DFT results

With hybrid DFT (HSE06), we obtain for La2VWN4 (space group Pmma, No. 51) (m/n superlattice, m = 2, n = 2) an E_f of -1.13 eV per atom.

Calculations on InGaBiAs (space group Pmm2, No. 25) (m/n superlattice, m = 3, n = 3) with DFT (PBEsol) yield an E_f of -0.04 eV per atom.